Simulation summary

Calculations on AgZnGaSe3 (space group Cm) (+1.5% axial strain along [010] at fixed cross-section) with MACE-MPA-0 (machine-learned potential) yield a strain energy E_s of 1.288 meV per atom and a uniaxial stress σ (positive in tension) of 1.079 GPa.
With SevenNet-0+D3(BJ) (machine-learned potential), we obtain for NaBaTiBiO6 (space group F-43m) (-1% biaxial strain parallel to (001)) a strain energy E_s of 2.598 meV per atom and a direction-averaged in-plane stress σ_ip (positive for tension) of -3.121 GPa.
With r2SCAN, we obtain for Cd3SSe2 (space group P3m1) (+3.6% axial strain along [0001] at fixed cross-section) a strain energy E_s of 8.601 meV per atom and a uniaxial stress σ (positive in tension) of 2.988 GPa.
With r2SCAN+rVV10, we obtain for As2Ga2S3Te3 (space group R3m) (-0.5% biaxial strain in the (0001) plane) a strain energy E_s of 0.355 meV per atom and a direction-averaged in-plane stress σ_ip (positive for tension) of -0.523 GPa.
Calculations on Hf2InC MAX phase (space group P63/mmc) (-1% uniaxial strain along [1-100]) with MACE-MPA-0 (machine-learned potential) yield a strain energy E_s of 1.241 meV per atom and a uniaxial stress σ (positive in tension) of -2.264 GPa.
Calculations on FeSeO (space group P2_1/c) (-1.2% biaxial strain parallel to (100)) with PBEsol yield a strain energy E_s of 4.490 meV per atom and a direction-averaged in-plane stress σ_ip (positive for tension) of -5.131 GPa.
Calculations on Ti3Mo4 (space group I4/mmm) (+1.6% biaxial strain in the (001) plane, other dimensions held) with EAM (force field) yield a strain energy E_s of 11.05 meV per atom and a direction-averaged in-plane stress σ_ip (positive for tension) of 6.531 GPa.
Calculations on TaV7 (space group I4/mmm) (+4.5% shear strain between [001] and [100]) with HSE06 (remark: doubtful: the k-mesh, or the interpolation on it, may be too coarse) yield a strain energy E_s of -3.612 meV per atom and a tangential stress of -1.461 GPa.
Calculations on NaTaF6 (space group Fm-3m) (+3% biaxial strain parallel to (111)) with r2SCAN yield a strain energy E_s of 1.740 meV per atom and a direction-averaged in-plane stress σ_ip (positive for tension) of 0.685 GPa.
Calculations on Ga4Al2P3As3 (space group Pm) (+1.2% uniaxial strain along [100]) with GFN1-xTB (tight binding) yield a strain energy E_s of 0.864 meV per atom and a uniaxial stress σ (positive in tension) of 1.043 GPa.
Calculations on Hf2TiPd4P4 (space group Pm) (-2.25% axial strain in the [001] direction) with PET-OMat-S (machine-learned potential) yield a strain energy E_s of 4.701 meV per atom and a uniaxial stress σ (positive in tension) of -4.163 GPa.
Calculations on LaRh2O6 (space group P-31m) (under biaxial strain of +2.4% in the (10-10) plane, other dimensions fixed) with r2SCAN (remark: doubtful) yield a strain energy E_s of 13.48 meV per atom.
With EAM (force field), we obtain for WPd3Cu2 (space group P4/mmm) (+1% biaxial strain in the (001) plane) a strain energy E_s of 0.860 meV per atom and a direction-averaged in-plane stress σ_ip (positive for tension) of 0.897 GPa.
With rev-vdW-DF2, we obtain for Nb2MoTe6 (space group C2/m) (+1% biaxial strain parallel to (100)) a strain energy E_s of 1.100 meV per atom and a direction-averaged in-plane stress σ_ip (positive for tension) of 0.768 GPa.
Calculations on Mn3Pt5 (space group P2/m) (-1% biaxial strain parallel to (001)) with PET-OMat-S (machine-learned potential) yield a strain energy E_s of 2.878 meV per atom and a direction-averaged in-plane stress σ_ip (positive for tension) of -3.048 GPa.
Calculations on B20 CoSi (space group P213) (+2% uniaxial strain along [111], other dimensions held) with OFR2 yield a strain energy E_s of 4.539 meV per atom and a uniaxial stress σ (positive in tension) of 7.672 GPa.
With GFN1-xTB (tight binding), we obtain for In2GaAlP4 (space group R3m) (+0.8% biaxial strain parallel to (0001)) a strain energy E_s of 1.187 meV per atom and a direction-averaged in-plane stress σ_ip (positive for tension) of 1.018 GPa.
With HSE12s, we obtain for CsCuAs (space group C2/m) (-0.5% biaxial strain parallel to (100)) (remark: doubtful: the k-mesh, or the interpolation on it, may be too coarse) a strain energy E_s of 0.344 meV per atom and a direction-averaged in-plane stress σ_ip (positive for tension) of -0.324 GPa.
With rVV10, we obtain for C4H6N6O3 (space group C2/c) (-1.2% biaxial strain parallel to (001)) a strain energy E_s of 0.414 meV per atom and a direction-averaged in-plane stress σ_ip (positive for tension) of -0.588 GPa.
With PBEsol, we obtain for MgPbSnTe3 (space group P3m1) (+3% uniaxial strain along [0001]) a strain energy E_s of 3.482 meV per atom and a uniaxial stress σ (positive in tension) of 1.356 GPa.
Calculations on Cd7HgS7Se (space group R3m) (+2% uniaxial strain along [0001], other dimensions held) with r2SCAN yield a strain energy E_s of 2.570 meV per atom and a uniaxial stress σ (positive in tension) of 1.843 GPa.
Calculations on C2I4O2Pt2 (space group C2/c) (-1.5% biaxial strain parallel to (001)) with rVV10 yield a strain energy E_s of 0.470 meV per atom and a direction-averaged in-plane stress σ_ip (positive for tension) of -0.172 GPa.
Calculations on Ti3PtS8 (space group R-3m) (under biaxial strain of +4.5% in the (0001) plane, other dimensions fixed) with r2SCAN+D3(BJ) yield a strain energy E_s of 35.45 meV per atom and a direction-averaged in-plane stress σ_ip (positive for tension) of 6.176 GPa.
With MACE-MPA-0 (machine-learned potential), we obtain for InGaPAs (space group Cm) (+3% uniaxial strain along [001], other dimensions held) a strain energy E_s of 7.266 meV per atom and a uniaxial stress σ (positive in tension) of 3.005 GPa.
Calculations on C14 YOs2 (+1.2% biaxial strain parallel to (0001)) with PET-OMAD-S (machine-learned potential) yield a strain energy E_s of 3.691 meV per atom and a direction-averaged in-plane stress σ_ip (positive for tension) of 2.838 GPa.
Calculations on Ga4AlInN6 (space group Cmmm) (-1.6% axial strain in the [001] direction) with rev-vdW-DF2 yield a strain energy E_s of 1.882 meV per atom and a uniaxial stress σ (positive in tension) of -3.775 GPa.
With PET-OMAD-S (machine-learned potential), we obtain for AgCdHgBSe4 (space group I-4) (+3% uniaxial strain along [100]) a strain energy E_s of 2.470 meV per atom and a uniaxial stress σ (positive in tension) of 1.152 GPa.
Calculations on Ta4Pt5Pd (space group P4/mmm) (+3% axial strain in the [100] direction) with EAM (force field) yield a strain energy E_s of 8.020 meV per atom and a uniaxial stress σ (positive in tension) of 4.712 GPa.
With r2SCAN, we obtain for Sr2Cu2ZrSe5 (space group C2/m) (-1.5% axial strain in the [010] direction) a strain energy E_s of 1.853 meV per atom and a uniaxial stress σ (positive in tension) of -1.618 GPa.
Calculations on C4Si (space group R3m) (-2.4% axial strain in the [0001] direction) with MEAM (force field) yield a strain energy E_s of 7.893 meV per atom and a uniaxial stress σ (positive in tension) of -15.49 GPa.
Calculations on CaGeO3 wollastonite (space group P-1) (+0.8% biaxial strain in the (001) plane) with PBEsol yield a strain energy E_s of 0.756 meV per atom and a direction-averaged in-plane stress σ_ip (positive for tension) of 1.290 GPa.
With MACE-MPA-0 (machine-learned potential), we obtain for Pb3Sn3S4Se2 (space group P3m1) (-3% uniaxial strain along [11-20]) a strain energy E_s of 3.212 meV per atom and a uniaxial stress σ (positive in tension) of -1.242 GPa.